Computed values

wurtzite AlN, complex formed by Mg substituting for Al and the Al vacancy, charge -1, spin 3/2, about Cs symmetry, nucleus: N with 2 Al at 1.83 Å and 1 Mg at 2.02 Å, with the most spin; r2SCAN on HSE06 geometries (remark: in a test radical the isotropic part was over 25% off the all-electron value); isotropic ¹⁴N hfcc: 17.2 MHz; ¹⁴N dipolar HFCC A_dip (A∥ = A_iso + 2A_dip): 11.7 MHz